Calculations on AgCl6Cs2Rh in #164 with r²SCAN+D3(BJ)+SOC yield a calculated Eg (direct) of 1.630 eV.
Calculations on C2N2SnTe2 in #2 with HISS yield a calculated Eg (direct) of 2.670 eV.
Calculations on SrTiSi2O7 in Cmcm (+0.75% uniaxial strain along [001]) with HISS yield a calculated Eg (direct) of 6.935 eV, a total energy per atom referenced to zero strain of 0.595 meV atom⁻¹ and a tension-positive uniaxial stress of 2.065 GPa.
Calculations on CdSnTe4Zn2 in #82 with hybrid DFT (HSE06) yield a calculated Eg (direct) of 1.837 eV and a harmonic average of the effective mass of holes over crystal directions of 0.469 m_e.
Calculations on Li2LuS3SeY in #6 with hybrid DFT (HSE06) yield a calculated Eg (direct) of 2.793 eV.
With hybrid DFT (HSE06), we obtain for InN2Sc in #141 a calculated Eg (direct) of 2.791 eV.
Calculations on CIN in #160 with rVV10 yield a calculated Eg (direct) of 4.127 eV.
Calculations on Cl7RbSc2 in #65 (+3% (001) biaxial strain) with GW (G0W0@HSE06) yield a calculated Eg (direct) of 5.502 eV.
With MN12-SX, we obtain for MoTe8W3 in #187 a calculated Eg (direct) of 1.204 eV.
Calculations on Cd3S3SeZn in #156 (at p = 1 GPa) with DFT (r2SCAN) yield a calculated Eg (direct) of 1.229 eV.
Calculations on BaAg2SnS4 in I222 (-3.6% uniaxial strain along [010], other dimensions held) with GW (G0W0@HSE06) yield a calculated Eg (direct) of 2.434 eV.
With DFT (PBEsol), we obtain for Ag2GePbS2Se2 in #5 a calculated Eg (direct) of 0.882 eV.
Calculations on hexagonal delafossite CuO2Y with hybrid DFT (HSE06) yield a calculated Eg (direct) of 4.058 eV.
Calculations on wurtzite zinc monosulfide (at p = 6 GPa) with hybrid DFT (HSE06) yield a calculated Eg (direct) of 3.627 eV. In the lab, ZnS (2H, P63mc) at ambient pressure shows a band gap of 3.91 eV (2 K, gap at Gamma).
Calculations on As4B4InN in #160 (+1.2% (10-10) biaxial strain) with DFT (r2SCAN) yield a calculated Eg (direct) of 0.256 eV.
Calculations on AlF6HgRb in #149 with hybrid DFT (HSE06) yield a calculated Eg (direct) of 5.277 eV.